{"compound": "cubic diamond (carbon)", "system": "substitutional sulfur atom adjacent to a substitutional magnesium atom (SC–MgC), charge -1, spin 1/2, about Cs symmetry, nucleus: S with 3 C at 1.71 to 1.84 Å and 1 Mg at 2.12 Å, part of the defect and with the most spin", "method": "HSE06 hybrid DFT", "remark": "this charge is never the stable one; probably depends on the cell's size", "net spin on the atom (in its Voronoi cell) [electrons]": 0.249, "net s spin on the atom (in its PAW sphere) [electrons]": 0.008, "net p spin on the atom (in its PAW sphere) [electrons]": 0.127, "net d spin on the atom (in its PAW sphere) [electrons]": 0.055}